ThS (space group No. 194), (10-11) face by r2SCAN → specific surface energy 1.11 J/m²